Simulation summary

Within r2SCAN+U and HSE06, sodium ferrate(IV) [P-1] is found to have a frequency of the highest polar LO mode of 732 cm⁻¹.
Valence-band holes in Ca2CrN3 [P-1] was studied in HSE06+SOC, where its 600 K Seebeck coefficient when doped to 1e+18 carriers per cubic centimeter equals 757 uV/K, its 600 K Seebeck coefficient when doped to 1e+19 carriers per cubic centimeter equals 559 uV/K, its 600 K Seebeck coefficient when doped to 1e+20 carriers per cubic centimeter equals 361 uV/K and its 600 K Seebeck coefficient when doped to 1e+21 carriers per cubic centimeter equals 166 uV/K.
Within r²SCAN, CaAl2O4 [P21/c] is found to have a dominant Raman mode frequency of 520 cm⁻¹, an area fraction of the most intense Raman line in per cent of 38, a scattering efficiency of the strongest Raman line of 29 ×10⁻⁹ per cm per sr, a Raman scattering efficiency integrated over the whole spectrum of 77 ×10⁻⁹ per cm per sr and an average electronic dielectric constant of 2.81.
Within HSE06+SOC, BiAsTe3 [P21/m] is found to have an intrinsic charge-carrier density (ni, 300 K) of 1.8e+16 cm⁻³, an intrinsic charge-carrier density (ni, 600 K) of 2.8e+18 cm⁻³ and an intrinsic charge-carrier density (ni, 900 K) of 2.1e+19 cm⁻³.